crystal  symmetry  system  functional  average outward relaxation of the first-neighbor shell around the defect [Å]  maximum host-atom displacement [Å]
Hf₃N₈TiZr₄  Cm, No. 8  neutral V_Zr center (site 3 of 4), 48-atom cell  DFT-r2SCAN  0.070  0.103
MoNi₉Ti₂  P4/mmm, No. 123  neutral V_Ni center (site 1 of 4), 48-atom cell  DFT-r2SCAN  -0.037  0.165
In₂Se₅  I4/m, No. 87  neutral V_Se center (3-fold site), 28-atom cell  DFT-r2SCAN  -0.356  1.485
AgPd₅Sn₃  P6₃/mcm, No. 193  neutral V_Sn center, 36-atom cell  DFT-r2SCAN  -0.174  1.373